DFT results

ωB97M-V//ωB97X-D3(BJ) predicts that the gas-phase dissociation Hdmap → dmap + H (parent molecule: 1-dimethylamino-2-propanol, dmap: 1-dimethylamino-2-propoxyl radical) (remark: not checked against measurements) has a bond dissociation energy D_0 of 4.43 eV.
r2SCAN+rVV10//rev-vdW-DF2 gives F atom transfer from adsorbed TiF₂ to the Al-terminated Al₃Ti(110) surface, leaving TiF* (remark: this method puts whole depositions too far uphill) a ΔrE for separately adsorbed species of 0.54 eV.
LAK ΔSCF on r2SCAN geometries gives an O atom (neighbours Ga at 1.93 Å (which has 5 O), Zn at 2.00 Å (4 O), Ga at 2.00 Å (5 O), In at 2.32 Å (6 O); 2.28 Å from the defect) at an O vacancy holding one H (charge -1; as H on metal; the missing O was bonded to 1 In, 1 Ga and 2 Zn; nearest metals Zn at 1.6 Å, Zn at 1.9 Å, Ga at 2.2 Å, In at 2.6 Å and Ga at 3.0 Å) in amorphous InGaZnO4 (cooled at 3 K/ps) (remark: not checked against measurements; a learned potential made the glass; metals trap two of the electrons, and in HSE06 such forms are almost never as stable as charge +1; without the cell's charged background, about 0.2 eV higher per unit of positive charge) an EB(O 1s) − ⟨EB(O 1s, defect-free film)⟩ of 0.22 eV.
DFT (r2SCAN) gives the molybdenum interstitial (Moᵢ) in 4H-SiC (4H polytype, charge state 0) (remark: such values missed their lab check) a ΔEB(C 1s) relative to the perfect crystal (initial state, mean of 3 atoms 2.2 Å from the defect centre) of 0.22 eV and a ΔEB(C 1s) relative to the perfect crystal (initial state, mean of 3 atoms 2.3 Å from the defect centre) of 0.57 eV.